DFT results

| compound | case | method | remark | reverse barrier (from an intermediate) [eV] |
|---|---|---|---|---|
| fluorine-passivated Si(100)-2×1 surface with one fluorine atom on each dimer atom | etch step (*Si)SnF3 → *SiF + SnF2(g) (SnF2 leaving; once the site has reacted with 2 F2; Sn in place of the reacting Si atom), A_cell = 1.18 nm² | r2SCAN+rVV10 | this method missed its lab check on barriers; may include the relief of strain in an etched pit | 1.74 |